Simulation summary

VCr2Mn in I4/mmm by GGA-PBEsol -> formation energy from the elements -0.12 eV atom⁻¹
CdPb2SeTe2 in Imm2, no. 44 by r²SCAN -> formation energy from the elements -0.51 eV atom⁻¹
MnPtSe4 in P2/m, no. 10 by MACE-MPA-0 (machine-learned potential) (remark: doubtful: it includes the strain energy of another functional's geometry) -> formation energy from the elements -0.41 eV atom⁻¹
TiCoSn in Pnma by LDA (remark: doubtful: it includes the strain energy of another functional's geometry) -> formation energy from the elements -0.43 eV atom⁻¹
Hf3N4Zr in C2/c, no. 15 by PET-OMat-S (machine-learned potential) -> formation energy from the elements -1.82 eV atom⁻¹
CuNb5Pt4 in P4/mmm, no. 123 by GGA-PBEsol -> formation energy from the elements -0.51 eV atom⁻¹
Al4Ba3 in Immm, no. 71 by HSE06 (remark: doubtful: it includes the strain energy of another functional's geometry) -> formation energy from the elements -0.18 eV atom⁻¹
TiFe2Al5 in I4/mmm by r²SCAN+rVV10 (remark: doubtful: it includes the strain energy of another functional's geometry) -> formation energy from the elements -0.33 eV atom⁻¹
CsScCdCl6 in P312 by r²SCAN -> formation energy from the elements -2.09 eV atom⁻¹
B2Nb3 in P4/mbm, no. 127 by LDA (remark: doubtful: it includes the strain energy of another functional's geometry) -> formation energy from the elements -0.68 eV atom⁻¹
RhSb2 (rhodium diantimonide) in P21/c, no. 14 by LDA (remark: doubtful: it includes the strain energy of another functional's geometry) -> formation energy from the elements -0.48 eV atom⁻¹
BCuSSe in I212121, no. 24 by GGA-PBEsol -> formation energy from the elements -0.27 eV atom⁻¹